Simulation summary

crystal; symmetry; system; functional; remark; result
Pd2Be; I4/mmm, No. 139; crystal structure from r2SCAN; PBEsol + Boltzmann transport with a constant mean free path; not checked against measurements; "transverse orbital magnetoresistance ratio averaged over three axes for field times mean free path of 100 T nm 0.42 %; transverse orbital magnetoresistance ratio averaged over three axes for field times mean free path of 1000 T nm 15 %; longitudinal orbital magnetoresistance Δρ/ρ at Bℓ = 100 T nm, averaged over three axes 0.12 %; longitudinal orbital magnetoresistance Δρ/ρ at Bℓ = 1000 T nm, averaged over three axes 3.9 %"
amorphous HfO2 with 6.7 OH per nm²; -; "reaction O-H* + HfCl4 → O-HfCl3* + HCl at a full inhibitor layer of butylphosphonic acid (bound by BuPO3H2 + OH* → PC4H10O3* + H2O; 3.3 per nm²), less one molecule per cell,, 1.19 nm² cell, gas at 10 Pa"; transition-state theory on ωB97M-V//r²SCAN+rVV10; "not checked against measurements; an unconfirmed saddle; one patch of a glass that a learned potential made; with estimated vibrations"; "Arrhenius activation energy Ea with the adsorbed state as initial state, T = 250 °C 0.19 eV; log10(k/s⁻¹) from the adsorbed state at 250 °C 11.3; log10 of the reactive sticking coefficient at 250 °C 0.0"
SiC; P63mc, No. 186; substitutional O on the C site at the Si core of the basal 90° Shockley partial dislocation, 4H polytype, Burgers vector 1/3⟨1-100⟩, line along ⟨11-20⟩, glide plane (0001), core structure: glide set, with the double-period reconstruction, one defect per 12.3 Å of line; r2SCAN; this method missed its lab check in Si; "Eb to the dislocation (Eb > 0 attractive), EF at midgap, q_core = 0, q_bulk = +2 1.13 eV; dislocation binding energy of the defect with charge +2, positive if attractive 0.85 eV; dislocation binding energy of the defect with charge +1, positive if attractive 1.26 eV; dislocation binding energy of the defect with charge 0, positive if attractive 2.20 eV"
Ru; P63/mmc; Ni migration by the vacancy mechanism, on Ru's site, paired with a vacancy of Ru; r2SCAN; this method missed its lab check on differences between solutes; "activation energy of diffusion with equilibrium vacancies 4.72 eV; activation energy of diffusion at a fixed vacancy concentration 1.90 eV"
InGaZnO4 (amorphous); -; "Ga atom (bonded to 5 O; 2.81 Å from the defect) at an O vacancy (charge 0; the missing O was bonded to 1 In, 1 Ga and 1 Zn; nearest metals Ga at 1.8 Å, In at 2.1 Å, Zn at 2.4 Å, Ga at 2.8 Å and Ga at 3.2 Å)"; LAK on r²SCAN geometries; "such values missed their lab check; a learned potential made the glass; it may ionize in a larger cell"; ⁷¹Ga quadrupolar coupling constant C_Q 19.4 MHz
AlCl⁻ + PH3 channel of dissociative attachment to AlCl(PH3) in the gas phase; -; -; CCSD(T)//ωB97X-D3(BJ); not checked against measurements; thermochemical threshold at 0 K -0.07 eV
amorphous SiO2 with 4.1×10¹⁴ OH/cm²; -; "Mo(CO)6 adsorbed on a full inhibitor layer of acetic acid (bound by AcOH + OH* → C2H3O2* + H2O; 3.4 per nm²), 1.45 nm² supercell"; transition-state theory on r²SCAN+rVV10; "not checked against measurements; one patch of a glass that a learned potential made; the slab has a lower form; with estimated vibrations"; "Arrhenius activation energy of molecular desorption at 250 °C 0.59 eV; base-10 logarithm of the Arrhenius A factor for non-dissociative desorption in s⁻¹ at 250 °C 16.4; log10[k_des,mol (s⁻¹)] at 150 °C 9.4; log10[k_des,mol (s⁻¹)] at 250 °C 10.7; log10[k_des,mol (s⁻¹)] at 350 °C 11.6"
bare (110) face of molybdenum; -; "tricarbonyl(cycloheptatriene)molybdenum adsorbed on a full inhibitor layer of bis(dimethylamino)dimethylsilane (bound by SiMe2(NMe2)2 → SiC6H17N2* + ½ H2; 2.0 per nm²), 1.54 nm² supercell"; transition-state theory on r²SCAN+rVV10; "not checked against measurements; it binds more strongly between the inhibitors; with estimated vibrations"; "Arrhenius activation energy of molecular desorption at 250 °C 0.61 eV; base-10 logarithm of the Arrhenius A factor for non-dissociative desorption in s⁻¹ at 250 °C 17.9; log10[k_des,mol (s⁻¹)] at 150 °C 10.7; log10[k_des,mol (s⁻¹)] at 250 °C 12.1; log10[k_des,mol (s⁻¹)] at 350 °C 13.0"
WSi2; I4/mmm, No. 139; gold diffusion by exchange with a vacancy, substituting for Si, as a complex with a vacant Si site; optB86b-vdW on r²SCAN geometries; "not checked against measurements; may not be converged with the cell's size"; impurity–vacancy binding energy (positive if attractive) -0.19 eV
ZrIr; Cmcm; (110) top surface, current along [001], single crystal with fully diffuse surfaces; r²SCAN + a Boltzmann size-effect model; "not checked against measurements; its bulk resistivity comes from a calculation that missed its lab check"; "ρ(295 K) of a square wire, w = h = 5 nm 47.8 μΩ·cm; ρ(295 K) of a square wire, w = h = 10 nm 31.5 μΩ·cm; ρ(295 K) of a square wire, w = h = 20 nm 22.9 μΩ·cm"
HfZrO4; Pc; Al on Hf's site next to Al on Zr's site, polar orthorhombic phase, Hf and Zr in alternate (001) planes, charge -2, atom: Al with 6 O at 1.90 to 2.11 Å, part of the defect; HSE06 ΔSCF on r²SCAN geometries; such values missed their lab check, which had only other elements; Al 2p BE shift referenced to the aluminum-on-hafnium defect with charge -1 -0.22 eV
SiH2I surface species on NiSi(010) with Ni and Si in the outermost layer (axis lengths b < a < c); -; -; optB88-vdW//rev-vdW-DF2; the same calculation in rev-vdW-DF2 missed its lab check; formation energy (gas-phase references: SiH4, HI, H2) -1.85 eV
amorphous 2:2:1 indium-gallium-zinc oxide; -; "In atom (bonded to 6 O; 2.63 Å from the defect) at interstitial H (charge +1; as a hydroxyl; nearest metals In at 2.3 Å, Ga at 2.6 Å, In at 2.6 Å, In at 2.7 Å and Ga at 2.9 Å)"; r2SCAN; "not checked against measurements; a learned potential made the glass; without the cell's charged background, about 0.2 eV higher per unit of positive charge; with the core hole its sign may differ"; "In 1s XPS binding energy shift (initial-state approximation) referenced to the mean of all In sites in the defect-free film -0.13 eV; initial-state In 1s core-level shift (CLS) from the same atom's binding energy in the pristine structure -0.11 eV"
the gas-phase dissociative ionization e⁻ + AsH2Ph → AsH2⁺ + Ph + 2 e⁻; -; -; CCSD(T)//ωB97X-D3(BJ); not checked against measurements; thermochemical threshold at 0 K 12.46 eV
amorphous In-Zn-O with In:Zn = 1:5; -; "O atom (neighbours Zn at 1.97 Å (which has 4 O), Zn at 1.97 Å (4 O), Zn at 1.98 Å (4 O), Zn at 2.02 Å (4 O); 2.38 Å from the defect) at interstitial H (charge 0; as H on metal; nearest metals Zn at 1.7 Å, Zn at 1.7 Å, Zn at 2.6 Å, Zn at 2.8 Å and Zn at 2.9 Å)"; HSE06 on r²SCAN geometries; "a learned potential made the glass; this form is never the stable one in HSE06"; "s-orbital spin population in the atom's PAW sphere 0.006 electrons; p-orbital spin population in the atom's PAW sphere 0.113 electrons"
the gas-phase dissociation Nb(O)Me3 → NbMe3 + O; -; -; CCSD(T)//ωB97X-D3(BJ); "not checked against measurements; some of this molecule's thresholds have a large triples correction"; ΔE_diss(0 K) 8.24 eV
the aqueous conversion of [Ti(C2H7O7P2)(OH)(H2O)3]²⁺ (octahedral, singlet, ligand bound by 2 phosphoryl O, protonated at alcohol O and phosphoryl O ×3) to [Ti(C2H6O7P2)(H2O)5]²⁺ (pentagonal bipyramidal, singlet, ligand bound by 2 phosphoryl O, protonated at alcohol O and phosphoryl O ×2); -; "balanced by liquid water; ligand, in any protonation state: 1-hydroxyethane-1,1-diphosphonate"; r²SCAN-D4/SMD//B3LYP-D4 with no outer waters; not checked against measurements; ΔG° at 25 °C 37.4 kJ mol⁻¹
clean p(2×2)-reconstructed Si(100) surface with asymmetric dimers; -; "band of the Si-N stretch of N bonded to two C and Si (mixed with the motion of the slab's own bonds; symmetric N-C stretch of CH3 bonded to N; one mode per cell) at the reacting site after the step SiMe3(NMe2) → SiMe3* + NMe2*, cell area 1.2 nm²"; r²SCAN+rVV10; "not checked against measurements; this method's intensities are noisy on Si and Ge, and weak ones by twofold or more; the product may have lower forms"; out-of-plane IR intensity per cell 3.5 km/mol
polar orthorhombic (Pca21) HfO2 with Gd on 3.12% of the cation sites and F on 1.56% of the anion sites; -; zero stress, one Hf31GdO63F special quasirandom structure (SQS); r²SCAN+rVV10; -; "density (ρ) 10.450 g/cm3; effective polar vibrational mode frequency 308 1/cm"
AlH(CH3)2Cl* + Cu* → AlH(CH3)Cl* + Cu(CH3)* on Al-terminated θ-CuAl2(001); -; -; RPBE//rev-vdW-DF2; "an adsorbate has partly split; the surface itself rearranges; further bonds break past the saddle"; barrier height from the separately adsorbed reactants 0.91 eV
otherwise H-covered Si(001) with a (2×1) reconstruction; -; reaction SiH3Cl(g) → SiH2Cl* + H* (dissociative adsorption) at the two atoms of one dimer (bare Ge and bare Ge), 2.36 nm² surface cell; r²SCAN+rVV10; -; "zero-point vibrational energy (ZPVE) correction to the barrier height, measured from the adsorbed state -0.04 eV; zero-point vibrational energy (ZPVE) correction to the TS energy, relative to the separated reactants -0.02 eV; ΔE_ZPE of adsorption, prior to reaction 0.02 eV; change in the product's energy relative to the separated reactants on including ZPE 0.02 eV"
the gas-phase dissociative electron attachment e⁻ + RuO(OH)2 → Ru(OH)2 + O⁻; -; -; PBE0-D3(BJ)//ωB97X-D3(BJ); "not checked against measurements; a ground state's spin is unsure"; thermochemical threshold at 0 K 3.22 eV
(0001) face of AlN with NH2 on three quarters of the surface aluminum atoms and NH3 on the remainder, after MoO2Cl2 converts one N-H* site to N-MoO2Cl* with loss of HCl; -; reaction MoO2Cl* + H2 → MoHO2* + HCl, 1.00 nm² supercell, gas pressure 10 Pa; transition-state theory on ωB97M-V//r²SCAN+rVV10; "not checked against measurements; the adsorbed by-product has given its proton to another atom; the polar slab has an unscreened field; the precursor's own reaction is doubtful; the reference surface relaxed to a lower form"; log10(k_−1/s⁻¹) for the reverse step at 250 °C 8.5
pseudomorphic Al0.25Ga0.75N/GaN(0001); -; "N atom (bonded to 1 Al at 1.91 Å and 3 Ga at 1.95 to 1.96 Å; 3.9 Å from the defect's centre; 3.5 Å into the Al0.25Ga0.75N from the interface at the Ga face (0001) of GaN) at interstitial H (charge -1; 2.3 Å into the Al0.25Ga0.75N from the interface at the Ga face (0001) of GaN) in a stack"; PBEsol ΔSCF on HSE06 geometries; "atoms' shifts narrowly missed their lab check; one small model of the interface; the alloy is an ordered stand-in"; "EB(N 1s, with defect) − EB(N 1s, same atom without defect) -0.27 eV; initial-state contribution to the N 1s core-level shift relative to the same atom without the defect -0.26 eV; ΔEB^final(N 1s), screening term only, vs. the same atom without the defect -0.01 eV"
HfCp2Me2 adsorbed on bare θ-TaN(0001), ending in Ta; -; not dissociated, surface concentration 1.12E14 cm-2; r²SCAN+rVV10; "this method missed its lab check; partly dissociated, with a bond stretched by over 18%; the surface is metastable, as it has a lower form; at best metastable, as a reacted form is lower in r2SCAN+rVV10"; adsorption energy E_ads (negative = exothermic) -3.14 eV
clean m-ZrO2(-111); -; "surface O atom (bonded to 2 Zr, and to Si of the adsorbate; 0.1 Å above the adsorbate-free surface's top heavy atom) beside reacted trisilylamine (split into SiH3 (on O) and H6NSi2 (on Zr)), θ = 0.75 nm⁻²"; PBEsol ΔSCF on r²SCAN+rVV10 geometries; "its lab check passed, but had no case like this; other products may be lower"; "O 1s core ionization energy (relative to the vacuum level of the surface with no adsorbate, calibrated using one experimental peak) 536.36 eV; XPS chemical shift of O 1s from the substrate component 1.02 eV"
Ba-substituted polar orthorhombic ZrO2 with Ba on 3.12% of cation sites and 1.56% of the O sites vacant to compensate it; -; (001) film, +2% biaxial strain, one Zr31BaO63 SQS; r²SCAN+rVV10; -; "effective number of nearest neighbors of Ba 7.0; average bond length lav of Ba 2.618 Å; effective number of nearest neighbors of Zr 6.4; average bond length lav of Zr 2.152 Å; effective number of nearest neighbors of O 3.2; average bond length lav of O 2.153 Å"
CH3C(C)CH3 on the mixed aluminum/nickel-terminated NiAl (110) surface; -; -; RPBE//rev-vdW-DF2; the same calculation in rev-vdW-DF2 missed its lab check; reaction energy of formation from gaseous CH4 and gaseous H2 4.75 eV
polar orthorhombic (Pca21) Hf0.5Zr0.5O2 with Si on 6.25% of the cation sites; -; (111) film at -1% biaxial strain, one quasi-random Hf15Zr15Si2O64 cell, uniform polarization reversal with oxygen crossing the cation planes, through Pbcm; r²SCAN+rVV10; "this method missed its lab check; real films switch at far lower fields"; "intrinsic coercive field from the maximum slope of the switching path, forward 20.1 MV/cm; intrinsic coercive field from the maximum slope of the switching path, backward 22.2 MV/cm"
abstraction SiH2I2(g) + Cl(g) → SiHI2(g) + HCl(g); -; -; ωB97X-D3(BJ); -; "entropy of activation at 298 K and 1 bar (doublet pathway, from separated reactants) -102.2 J/(mol K); zero-point energy of the doublet transition state relative to the separated reactants -1.2 kJ mol⁻¹"
the gas-phase dissociation ZnH(SMe) → Zn(SMe) + H; -; -; B2GP-PLYP-D3(BJ)//ωB97X-D3(BJ); not checked against measurements; ΔE_diss(0 K) 3.20 eV
clean RuAl(110); -; "surface Ru atom (bonded to 6 Al and 4 Ru, and to Ti of the adsorbate; 0.1 Å below the adsorbate-free surface's top heavy atom) beside intact adsorbed TiBr4, θ = 1.00 nm⁻²"; RPBE ΔSCF on r²SCAN+rVV10 geometries; "its lab check passed, but had no case like this; partly dissociated, with a bond stretched by over 18%; its calibration, in a metal, may not carry over; at best metastable, as a reacted form is lower"; Ru 3d5/2 core-level binding energy (CLBE, Fermi-level reference, aligned to one measured peak) 279.19 eV